Simulation summary

- N vacancy near the interface of SiO₂ on polar GaN surfaces, interface 1: Ga-polar GaN(0001) against SiO₂, site 1.3 Å into GaN with 4 Ga neighbours: hybrid DFT (HSE06) (remark: one site in one model; the defect moves or rebonds away from this site; this method missed its lab check) isotropic Ga-69 hyperfine coupling of the atom with the most spin (charge state 0) 4007.4 MHz